Relaxed structures from a DFT study of the gas-phase ligand exchange Ti(N(CH3)2)4 + SiH2I2 → Ti(N(CH3)2)3I + SiH2IN(CH3)2

They can include metastable forms and fragments. Learned potentials proposed many of the starting structures.

An intermediate (8 C, 26 H, 2 I, 4 N, 1 Si and 1 Ti atoms, singlet), relaxed in ωB97X-D3(BJ):
42
pbc="F F F"
Ti 0.222 0.007 0.267
C 2.684 -1.793 0.418
H 2.607 -2.885 0.257
H 2.943 -1.324 -0.539
H 3.529 -1.616 1.111
N 1.448 -1.256 0.949
C 1.065 -1.909 2.191
H 0.125 -1.49 2.579
H 0.917 -2.997 2.049
H 1.845 -1.776 2.965
C -1.406 0.464 -2.275
H -1.871 -0.527 -2.18
H -1.456 0.777 -3.335
H -1.992 1.178 -1.681
N -0.007 0.434 -1.815
C 0.675 -0.687 -2.488
H 0.263 -1.657 -2.165
H 1.75 -0.667 -2.268
H 0.554 -0.612 -3.582
C 0.664 1.626 2.72
H 1.25 0.74 3.001
H -0.036 1.859 3.544
H 1.364 2.477 2.617
N -0.045 1.393 1.481
C -0.834 2.527 1.045
H -1.598 2.797 1.798
H -1.364 2.3 0.106
H -0.201 3.414 0.857
C -1.44 -2.388 -0.015
H -0.438 -2.76 -0.276
H -1.838 -3.036 0.791
H -2.098 -2.527 -0.897
N -1.38 -1.004 0.41
C -2.661 -0.53 0.889
H -3.431 -0.547 0.092
H -2.581 0.499 1.264
H -3.036 -1.161 1.718
I 1.924 4.375 -3.013
Si 0.797 2.138 -2.346
H 0.921 1.637 -3.734
H -0.396 2.855 -1.86
I 2.564 1.653 -0.651
